Simulation summary

GW (G0W0@HSE06) predicts that trigonal CdZnNaKSbP (space group P3m1) has a computed min. direct gap of 1.138 eV and a median optical transition energy of 4.047 eV.